AM05 gives a nitrogen-on-carbon substitution (NC) in Ti4In2CO [#164] (1 out of 4) a density of states within about 0.4 eV of the Fermi level of 0.581 states/eV per atom.
r²SCAN+SOC gives HfNb2C2 [C2/m] a density of states within about 0.4 eV of the Fermi level of 0.312 states/eV per atom.